DFT results

Compound  Space group  Case  Theory  Remark  Surface energy σ [J/m^2]
BaMgPdAl  R3m  (11-20) surface, 4.5 Å film  DFT (PBEsol)  -  0.81
LaIr2GaGe  P4/nmm  (1 0 0) slab, film thickness 12.6 Å  hybrid DFT (HSE06)  doubtful: it includes the strain energy of another functional's geometry  1.41
YScSn  P4/nmm  (0 0 1) slab, film thickness 8.1 Å  SevenNet-0 (machine-learned potential)  -  0.69
ScMnGe  P-62m  (10-10) slab, film thickness 22.6 Å  SevenNet-l3i5 (machine-learned potential)  -  1.51
WPt8  I4/mmm  (0 0 1) slab, film thickness 7.8 Å  EAM (force field)  -  2.16
Cs2AgAuCl6  I4/mmm  (1 0 0) slab, film thickness 7.2 Å  DFT-LDA  doubtful: it includes the strain energy of another functional's geometry  0.25
Hf4InC2Sb  P-6m2  (11-20) surface, 8.3 Å film  HSEsol  doubtful: it includes the strain energy of another functional's geometry  2.22
VPd2Ag  P4/mmm  (110) surface, 7.8 Å film  MACE-MPA-0 (machine-learned potential)  -  1.42